Within r2SCAN-D4/SMD//B3LYP-D4, the aqueous Si-N bond scission in Si(SiH3)2(NH2)-NHSiH3, a silicon-rich nitride cluster, by HF (plus 3 explicit H2O, etchant conc. 1 M, proceeding associatively on a path other than the lowest found) (remark: this method missed its lab check; rough, as a constrained structure stands in for a saddle; ωB97M-V's Si-N barriers are far below those from measured etch rates) is found to have a largest free energy barrier at 25 °C measured from the reactants or any preceding minimum of 68.8 kJ/mol. Within harmonic transition-state theory on r2SCAN+rVV10//rev-vdW-DF2, the reaction Ti(HN(CH3)2)(N(CH3)2)Cp(NH)* → Ti(N(CH3)2)Cp(NH)* + HN(CH3)2* on N/Ti-terminated TiN(100) (remark: the same calculation in rev-vdW-DF2 missed its lab check on barriers) is found to have a log10 of the forward rate coefficient in s⁻¹ at 200 °C of 10.0, a log10 of the forward rate coefficient in s⁻¹ at 300 °C of 10.6, a log10 of the forward rate coefficient in s⁻¹ at 400 °C of 11.1 and a log10 of the reverse rate constant in s⁻¹ at 300 °C, per site at unit coverages of -1.7. Within r2SCAN meta-GGA, an antimony-for-gallium substitution (SbGa) in GaP (ground-state configuration in each charge state) (remark: not checked against measurements) is found to have an ε(0/+) − E_v of 1.12 eV, a d(E_T − E_V)/dp, +1/0 level of 13 meV/GPa and a rate of change with pressure of E_C − E_T for the (+1/0) level of -32 meV/GPa. Within HSE06 hybrid DFT, Pb on Mg's site in MgZnO2 in Pmc21 (an ordered alloy) is found to have an emission linewidth at 300 K for hole capture by the 0 charge state of 0.62 eV. Within r2SCAN-D4//ωB97X-D3(BJ), the homogeneous gas-phase protolytic reaction between ReF6 and HCOOH producing Re(HCOO)F5 and HF (remark: the same calculation in ωB97M-V missed its lab check on activation energies; strong spin-orbit coupling is left out) is found to have an activation enthalpy at 298 K relative to the separated reactants on the doublet surface of 32.5 kJ/mol. Within PBEsol at r2SCAN's lattice, interstitial O next to interstitial O in hexagonal La2O3 in P-3m1 (charge -2, at a 6-fold site of O, C1 symmetry, local vibrational mode: the 2nd highest of 6, mostly of atoms other than the defect's O and O) (remark: its lab check passed, but had no case like this) is found to have a vibrational wavenumber in the harmonic approximation using a cell with 70 sites and a single k point of 572 cm-1. an O3≡Si• dangling bond near the SiO2/Si0.5Ge0.5(001) interface, with the Si0.5Ge0.5 pseudomorphically strained to Si (3.6 Å into the amorphous SiO2 from interface 2, total charge 0, reaction: Si-H + NH3 → Si-NH2 + H2) was studied in r2SCAN meta-GGA (remark: one path at one site in one model; the reactants have a lower arrangement; not checked against measurements), where its ΔE‡ (forward) equals 1.39 eV. Within r2SCAN+rVV10, a single Ir adatom on fluorinated α-Al2O3(0001), with 15.3 bridging F per nm² (no reaction with the surface) (remark: this method missed its lab check) is found to have a binding energy relative to the free atom (positive = bound) of 0.26 eV. Within r2SCAN+rVV10//rev-vdW-DF2, the reaction Mo(C6H6)(CO)3* → Mo(cyclo[CCHCHCHCHCH])(CO)3* + H* on Mo(110) precovered with 9.1 NH per nm² (1.75 nm² surface supercell) (remark: the same calculation in rev-vdW-DF2 missed its lab check on clean surfaces' barriers; the barrier may be too high, as the path starts above the reactants' lowest state; counts from the reactant's rearranged layer; the top may be too high, as its layer is in a higher form than the reactant's) is found to have an E_TS relative to the gas-phase reactant of -2.64 eV. The lanthanum-tantalum pair (LaZr–TaHf) in HfZrO4 in #7 (polar orthorhombic phase, Hf and Zr in alternate (001) planes, charge +1, spin 1/2, about C1 symmetry, nucleus: Zr with 7 O at 2.02 to 2.27 Å, 2.12 Å from the atom with the most spin) was studied in PBEsol on HSE06 geometries (remark: a lower, rearranged state exists; the isotropic part lacks core polarization), where its Zr-91 spin-dipolar hyperfine constant A_dip (A∥ = A_iso + 2A_dip) equals -0.99 MHz. Within r2SCAN on r2SCAN+rVV10 geometries, a surface Al atom (bonded to 9 Al, and to Si of the adsorbate; 0.2 Å above the adsorbate-free surface's top heavy atom) beside reacted SiHCl3 (split into Cl2HSi (on Al) and Cl (on Al)) on clean Al(111) surface (coverage = 0.91/nm2) (remark: other products may be lower) is found to have a Bader charge on Al in the ground state of 0.56 e and a Bader charge of Al with the core hole (hole charge included) of -1.00 e. Bromine hopping between interstitial positions in hexagonal Ti5Si3 in #193 was studied in r2SCAN meta-GGA (remark: not checked against measurements), where its migration energy E_m along [001] excluding zero-point energy equals 2.81 eV and its energy barrier to diffusion along [001] with zero-point correction equals 2.80 eV. Within r2SCAN on r2SCAN+rVV10 geometries, a Ti atom (in Br3Ti; bonded to 3 Br, and to 2 O of the surface) of the adsorbed product of the step O-H* + TiBr4 → O-TiBr3* + HBr on hydroxylated anatase TiO2(001), with 4.7 terminal OH per nm² (coverage 0.78 per nm²) (remark: the real surface's full reconstruction is left out; the product may have lower forms) is found to have a Bader charge on Ti in the ground state of 2.04 e, a Bader charge of Ti with the core hole (hole charge included) of 1.76 e and a core-hole-induced increase in the adsorbate's Bader electron count (overestimates CT) of 0.44. Within dielectric-dependent r2SCAN hybrid on r2SCAN geometries, B_Ga at the Ga core of the 90° Shockley partial dislocation in cubic GaSb in #216 (Burgers vector 1/6⟨112⟩, line along ⟨110⟩, glide plane (111), core structure: glide set, with the double-period reconstruction, one defect per 17.3 Å of line) (remark: the same calculation in r2SCAN missed its lab check in Si; an electronic state is unsure) is found to have a defect–dislocation interaction energy at defect charge q = 0, with attraction counted as positive of 0.45 eV. Within HSE06-D3(BJ)//r2SCAN+rVV10 with a CCSD(T) cluster correction, the etch step (*N)2(*NH)Si(OH) + H2O(g) + H2O(g) → (*N)(*NH)Si(OH)2 + *NH + H2O(g) (H2O breaking the Si-N back bond (to *N), with a second H2O as the proton's relay) on β-Si3N4(0001) with 6.0 OH and 6.0 NH per nm² (1.50 nm² cell) (remark: not checked against measurements; the surface is metastable, as it has a lower form) is found to have an E(slab with both reactants co-adsorbed) − E(slab) − ΣE(isolated molecules) of -1.07 eV, an overall reaction energy (isolated reactants to isolated products) of 0.63 eV and an adsorbed product complex energy with respect to the isolated reactants of 0.24 eV. one Cs atom on free-standing monolayer 1H-NbS2 with two S vacancies, one in each face and as close as they can be was studied in r2SCAN+rVV10 on rev-vdW-DF2 geometries (remark: this method missed its lab check; noisy, as this method makes the sheet falsely magnetic; a lower state that displaces an atom of the sheet isn't counted), where its E_bind at the most favourable binding site, free-atom reference, positive when bound equals 3.85 eV and its energy at the most stable site relative to an adatom on the pristine sheet equals 0.02 eV.